DFT results

aqueous cleavage of the As-O bond of As(OH)2-OAs(OH)2 (a cluster model of the native oxide of a III-V compound of As) by HF2⁻, 3 further explicit waters, etchant at 1 mol/L, direct path with no adduct / PBE0-D3(BJ)/SMD//B3LYP-D4 (remark: this method missed its lab check) / relative Gibbs energy of the pre-reactive complex (25 °C, separated reactants as zero): 1.4 kJ mol⁻¹ / ΔG(separated reactants → TS, 25 °C) for concerted As–F formation, As–O cleavage and H transfer: 59.4 kJ mol⁻¹ / relative free energy of the product complex (PC) at 25 °C, with the sum of the isolated reactants set to zero: 6.6 kJ mol⁻¹
breaking of the B-N bond in a cluster model of SiBN, B(OH)$_2$-NHSiH$_3$, by HF with H$_3$O⁺ participation in the aqueous phase, 3 further explicit waters, etchant at 1 mol/L, its parts already together, associative path / PBE0-D3(BJ)/SMD//B3LYP-D4 (remark: this method missed its lab check) / relative Gibbs energy of the pre-reactive complex (25 °C, separated reactants as zero): 27.0 kJ mol⁻¹ / first transition-state free energy with respect to infinitely separated reactants (boron–fluorine bond formation and hydrogen transfer, 25 °C): 41.0 kJ mol⁻¹ / ΔG of the adduct intermediate with respect to the separate reactants at 25 °C: -14.5 kJ mol⁻¹ / Gibbs free energy of TS2 (B–N bond cleavage) relative to the separated reactants at 25 °C: 15.3 kJ mol⁻¹ / relative free energy of the product complex (PC) at 25 °C, with the sum of the isolated reactants set to zero: -31.6 kJ mol⁻¹
Si-H scission by F⁻ (aq., Si(SiH$_3$)F$_2$-H cluster for Si), 3 further explicit waters, etchant at 1 mol/L, associative path / PBE0-D3(BJ)/SMD//B3LYP-D4 (remark: this method missed its lab check) / relative Gibbs energy of the pre-reactive complex (25 °C, separated reactants as zero): 41.2 kJ mol⁻¹ / Gibbs energy of the first transition state relative to the separated reactants (Si-F forms and Si-O forms, 25 °C): 82.0 kJ/mol / ΔG of the adduct intermediate with respect to the separate reactants at 25 °C: 23.1 kJ mol⁻¹ / ΔG‡ of TS2 measured from the separated reactants at 25 °C (Si–H scission and 3 H transfers): 68.5 kJ mol⁻¹ / relative free energy of the product complex (PC) at 25 °C, with the sum of the isolated reactants set to zero: -92.3 kJ mol⁻¹
aqueous SiH(GeH$_3$)(SiH$_3$)-GeH$_3$ + HF$_2$⁻ reaction (Si–Ge cleavage, SiGe cluster model), 3 further explicit waters, etchant at 1 mol/L, associative path / ωB97M-V/SMD//B3LYP-D4 (remark: this method missed its lab check) / relative Gibbs energy of the pre-reactive complex (25 °C, separated reactants as zero): 31.3 kJ mol⁻¹ / ΔG‡(TS1) vs. separated reactants (Si–F formation, 25 °C): 60.8 kJ mol⁻¹ / ΔG(INT1, adduct) at 25 °C relative to separated reactants: 58.5 kJ mol⁻¹ / relative Gibbs energy ΔG of INT2 (bond cleaved, incoming group bound to the central atom, 25 °C, separated reactants as zero): 84.4 kJ mol⁻¹ / ΔG(separated reactants → TS3) at 25 °C with 2 H transfers in TS3: 95.0 kJ mol⁻¹ / relative free energy of the product complex (PC) at 25 °C, with the sum of the isolated reactants set to zero: -37.2 kJ mol⁻¹
Si–O bond rupture in the SiF$_3$-OSi(NH$_2$)$_3$ cluster model of silicon oxynitride on reaction with H2O in aqueous medium, 3 further explicit waters, in pure water, associative path / r2SCAN-D4/SMD//B3LYP-D4 (remark: this method missed its lab check) / relative Gibbs energy of the pre-reactive complex (25 °C, separated reactants as zero): 14.6 kJ mol⁻¹ / ΔG‡(TS1) vs. separated reactants (Si–O formation, 25 °C): 16.5 kJ mol⁻¹ / ΔG(INT1, adduct) at 25 °C relative to separated reactants: -1.8 kJ mol⁻¹ / free energy of the second transition state (2 hydrogen transfers) with respect to the isolated reactants at 25 °C: -3.9 kJ mol⁻¹ / G(INT2, adduct) − G(separated reactants) at 25 °C: -36.5 kJ mol⁻¹ / ΔG(TS3, H transfer) vs. separated reactants at 25 °C: 12.6 kJ mol⁻¹
aqueous cleavage of the Ge-H bond of GeH(GeH3)2-H (a cluster model of germanium) by acid hydrolysis with H3O⁺, 3 further explicit waters, etchant at 1 mol/L, direct path with no adduct / r2SCAN-D4/SMD//B3LYP-D4 (remark: this method missed its lab check) / relative Gibbs energy of the pre-reactive complex (25 °C, separated reactants as zero): 32.0 kJ mol⁻¹ / Gibbs energy of activation Δ‡G from separated reactants (germanium–oxygen bond formation, germanium–hydrogen bond cleavage and 2 hydrogen transfers, T = 25 °C): 129.7 kJ mol⁻¹ / relative free energy of the product complex (PC) at 25 °C, with the sum of the isolated reactants set to zero: 28.0 kJ mol⁻¹
Si–C bond cleavage by aqueous F⁻ in the low-k organosilicate cluster model SiF$_3$-CH$_3$, 4 further explicit waters, etchant at 1 mol/L, associative path / r2SCAN-D4/SMD//B3LYP-D4 (remark: this method missed its lab check) / relative Gibbs energy of the pre-reactive complex (25 °C, separated reactants as zero): 31.0 kJ mol⁻¹ / ΔG(INT1, adduct) at 25 °C relative to separated reactants: -4.8 kJ mol⁻¹ / free energy of the second transition state (formation of the Si–O bond) relative to the isolated reactants at 25 °C: 16.5 kJ mol⁻¹ / G(INT2, adduct) − G(separated reactants) at 25 °C: 14.7 kJ mol⁻¹ / Gibbs energy of the third transition state relative to the separated reactants (Si-C breaks and H transfer, 25 °C): 103.1 kJ/mol / relative free energy of the product complex (PC) at 25 °C, with the sum of the isolated reactants set to zero: -110.9 kJ mol⁻¹
Si-N hydrolysis in Si(NH$_2$)$_3$-NH$_2$ (SiN cluster model, aqueous, F⁻-assisted), 3 further explicit waters, etchant at 1 mol/L, associative path / DLPNO-CCSD(T)/CBS//B3LYP-D4 plus ωB97M-V/SMD solvation (remark: this method missed its lab check) / relative Gibbs energy of the pre-reactive complex (25 °C, separated reactants as zero): 24.9 kJ mol⁻¹ / ΔG‡(TS1) vs. separated reactants (Si–O formation, 25 °C): 102.2 kJ mol⁻¹ / ΔG of the adduct intermediate with respect to the separate reactants at 25 °C: 13.6 kJ mol⁻¹ / Gibbs free energy of TS2 (Si–N bond cleavage) relative to the separated reactants at 25 °C: 29.8 kJ mol⁻¹ / relative free energy of the product complex (PC) at 25 °C, with the sum of the isolated reactants set to zero: -21.0 kJ mol⁻¹
H$_3$PO$_4$-mediated In–O bond scission in [In(OH)$_3$–OSi(OH)$_3$]⁻ (In silicate cluster model) in water, 3 further explicit waters, etchant at 1 mol/L, a path on which the metal first binds the new group / ωB97M-V/C-PCM//B3LYP-D4 (remark: this method missed its lab check; includes the metal's uptake of water; the metal may hold too few waters; forms with a further bridge, which can be much lower, were left out) / relative Gibbs energy of the pre-reactive complex (25 °C, separated reactants as zero): -52.1 kJ mol⁻¹ / ΔG for forming the first intermediate, with the bond unbroken and a new non-water ligand on the metal, from the separate reactants at 25 °C: -71.8 kJ mol⁻¹ / relative free energy of the second transition structure (H transfer) at 25 °C, with the sum of the isolated reactants set to zero: -55.7 kJ mol⁻¹ / G(INT2) − G(separated reactants) at 25 °C (bond intact, new non-aqua ligand on the metal): -61.6 kJ mol⁻¹ / TS3 free energy vs. free reactants (In-O bond rupture, 25 °C): -32.2 kJ mol⁻¹ / relative free energy of the product complex (PC) at 25 °C, with the sum of the isolated reactants set to zero: -39.8 kJ mol⁻¹
aqueous Si–F bond cleavage in Si(OH)$_3$-F by H2O with the assistance of NH$_3$, 3 further explicit waters, etchant at 1 mol/L, associative path / LC-ωPBE-D3(BJ)/SMD//B3LYP-D4 (remark: this method missed its lab check) / relative Gibbs energy of the pre-reactive complex (25 °C, separated reactants as zero): 14.7 kJ mol⁻¹ / ΔG‡(TS1) vs. separated reactants (Si–O formation, 25 °C): 39.7 kJ mol⁻¹ / ΔG(INT1, adduct) at 25 °C relative to separated reactants: 22.5 kJ mol⁻¹ / relative free energy of the second transition structure (H transfer) at 25 °C, with the sum of the isolated reactants set to zero: 28.0 kJ mol⁻¹ / G(INT2, adduct) − G(separated reactants) at 25 °C: 9.1 kJ mol⁻¹ / TS3 free energy vs. free reactants (Si-F bond rupture, 25 °C): 29.7 kJ mol⁻¹
reaction in water of the OH⁻ anion with the silicon nitride model compound Si(NH$_2$)$_2$F-NHSiH$_3$ to break the Si–N bond, 2 further explicit waters, etchant at 1 mol/L, associative path / ωB97M-V/SMD//B3LYP-D4 (remark: this method missed its lab check) / relative Gibbs energy of the pre-reactive complex (25 °C, separated reactants as zero): 27.5 kJ mol⁻¹ / first transition-state free energy with respect to infinitely separated reactants (silicon–oxygen bond formation and hydrogen transfer, 25 °C): 49.4 kJ mol⁻¹ / ΔG(INT1, adduct) at 25 °C relative to separated reactants: -13.4 kJ mol⁻¹ / relative free energy of the second transition structure (H transfer) at 25 °C, with the sum of the isolated reactants set to zero: 23.3 kJ mol⁻¹ / G(INT2, adduct) − G(separated reactants) at 25 °C: 19.1 kJ mol⁻¹ / Gibbs free energy of TS3 (Si-N bond cleavage and H transfer) relative to the separated reactants at 25 °C: 22.2 kJ mol⁻¹
the aqueous oxidation of the Ge-Sn bond of GeH3-SnH3 (a cluster model of GeSn) by H2O2, 3 further explicit waters, etchant at 1 mol/L, one-step oxidation / ωB97M-V/SMD//B3LYP-D4 (remark: this method missed its lab check) / relative Gibbs energy of the pre-reactive complex (25 °C, separated reactants as zero): 27.8 kJ mol⁻¹ / relative free energy of the TS (Ge-Sn and O-O cleavage with Ge-O and Sn-O formation, separated reactants = 0, 25 °C): 157.9 kJ mol⁻¹ / relative free energy of the product complex (PC) at 25 °C, with the sum of the isolated reactants set to zero: -314.3 kJ mol⁻¹
Al-Sb bond breaking by H$_3$PO$_4$(aq) in AlSb modeled as an Al(OH)$_2$(H$_2$O)-SbH$_2$ cluster, 3 further explicit waters, etchant at 1 mol/L, a path on which the metal first binds the new group / LC-ωPBE-D3(BJ)/SMD//B3LYP-D4 (remark: this method missed its lab check; includes the metal's uptake of water; the metal may hold too few waters) / relative Gibbs energy of the pre-reactive complex (25 °C, separated reactants as zero): -19.2 kJ mol⁻¹ / ΔG‡(TS1) vs. separated reactants (Al–O formation, 25 °C): 16.3 kJ mol⁻¹ / ΔG for forming the first intermediate, with the bond unbroken and a new non-water ligand on the metal, from the separate reactants at 25 °C: -39.9 kJ mol⁻¹ / Gibbs free energy of TS2 (Al–Sb bond cleavage) relative to the separated reactants at 25 °C: 1.2 kJ mol⁻¹ / Gibbs energy of the second intermediate relative to the separated reactants (with the bond broken and a new group other than water on the metal, 25 °C): -14.6 kJ/mol / ΔG(TS3, H transfer) vs. separated reactants at 25 °C: -11.7 kJ mol⁻¹
aqueous Si(OH)$_2$F-OSi(OH)$_3$ + OH⁻ reaction (Si–O cleavage, SiO$_2$ cluster model), 3 further explicit waters, etchant at 1 mol/L, associative path / PBE0-D3(BJ)/SMD//B3LYP-D4 (remark: this method missed its lab check) / relative Gibbs energy of the pre-reactive complex (25 °C, separated reactants as zero): -41.2 kJ mol⁻¹ / first transition-state free energy with respect to infinitely separated reactants (silicon–oxygen bond formation and hydrogen transfer, 25 °C): -6.5 kJ mol⁻¹ / ΔG of the adduct intermediate with respect to the separate reactants at 25 °C: -34.9 kJ mol⁻¹ / Gibbs free energy of TS2 (Si–O bond cleavage) relative to the separated reactants at 25 °C: 3.6 kJ mol⁻¹ / relative free energy of the product complex (PC) at 25 °C, with the sum of the isolated reactants set to zero: -26.9 kJ mol⁻¹
reaction of HF$_2$⁻(aq) with the low-k SiOCH model cluster SiF$_3$-CH$_3$ that cleaves the Si–C bond, 1 further explicit water, etchant at 1 mol/L, associative path / ωB97M-V/SMD//B3LYP-D4 (remark: this method missed its lab check; with so few waters the separated reactants lie too high, so the etchant seems too reactive) / relative Gibbs energy of the pre-reactive complex (25 °C, separated reactants as zero): 27.9 kJ mol⁻¹ / first transition-state free energy with respect to infinitely separated reactants (silicon–fluorine bond formation and hydrogen transfer, 25 °C): 30.2 kJ mol⁻¹ / ΔG of the adduct intermediate with respect to the separate reactants at 25 °C: 2.9 kJ mol⁻¹ / Gibbs energy of the second transition state relative to the separated reactants (Si-F forms, Si-C breaks and 2 H transfers, 25 °C): 120.5 kJ/mol / relative free energy of the product complex (PC) at 25 °C, with the sum of the isolated reactants set to zero: -118.3 kJ mol⁻¹
Si-Si bond scission (Si cluster model: Si(SiH$_3$)F$_2$-SiH$_3$, etchant: HF + CH3COOH, solvent: water), 3 further explicit waters, etchant at 1 mol/L, its parts already together, associative path / PBE0-D3(BJ)/SMD//B3LYP-D4 (remark: this method missed its lab check) / relative Gibbs energy of the pre-reactive complex (25 °C, separated reactants as zero): 25.5 kJ mol⁻¹ / relative Gibbs free energy of TS1 (Si-F bond forming and 2 H transfers, 25 °C, separated reactants set to zero): 29.4 kJ mol⁻¹ / ΔG(INT1, adduct) at 25 °C relative to separated reactants: 17.6 kJ mol⁻¹ / relative Gibbs energy ΔG of INT2 (bond cleaved, incoming group bound to the central atom, 25 °C, separated reactants as zero): 78.9 kJ mol⁻¹ / relative free energy of the product complex (PC) at 25 °C, with the sum of the isolated reactants set to zero: -84.1 kJ mol⁻¹